Simulation summary

defect chalcopyrite zinc indium telluride | r2SCAN+rVV10 | rms displacement along one axis at 298 K (Zn): 0.132 Å | rms displacement along one axis at 298 K (In): 0.125 Å | rms displacement along one axis at 298 K (Te): 0.119 Å
Cu3SeTe3V [R3m] | r2SCAN | rms displacement along one axis at 298 K (Cu): 0.119 Å | rms displacement along one axis at 298 K (V): 0.089 Å | rms displacement along one axis at 298 K (Te): 0.104 Å | rms displacement along one axis at 298 K (Se): 0.104 Å
Ag6F12Ir [R-3] | r2SCAN | rms displacement along one axis at 298 K (Ag): 0.141 Å | rms displacement along one axis at 298 K (Ir): 0.115 Å | rms displacement along one axis at 298 K (F): 0.170 Å
Co2O12Y5 [P1] | r2SCAN+U | rms displacement along one axis at 298 K (Y): 0.062 Å | rms displacement along one axis at 298 K (Co): 0.055 Å | rms displacement along one axis at 298 K (O): 0.072 Å
BaBiFMn [P4/nmm] | r2SCAN+rVV10 | rms displacement along one axis at 298 K (Ba): 0.102 Å | rms displacement along one axis at 298 K (Mn): 0.110 Å | rms displacement along one axis at 298 K (Bi): 0.101 Å | rms displacement along one axis at 298 K (F): 0.116 Å
HfS3 [P21/m] | r2SCAN+rVV10 | rms displacement along one axis at 298 K (Hf): 0.077 Å | rms displacement along one axis at 298 K (S): 0.094 Å
H2HfS [R3m] | r2SCAN | rms displacement along one axis at 298 K (Hf): 0.057 Å | rms displacement along one axis at 298 K (H): 0.134 Å | rms displacement along one axis at 298 K (S): 0.066 Å
Ba3Cs2Cu2S10Sb2 [C2/m] | r2SCAN+rVV10 | rms displacement along one axis at 298 K (Cs): 0.131 Å | rms displacement along one axis at 298 K (Ba): 0.126 Å | rms displacement along one axis at 298 K (Cu): 0.140 Å | rms displacement along one axis at 298 K (Sb): 0.109 Å | rms displacement along one axis at 298 K (S): 0.128 Å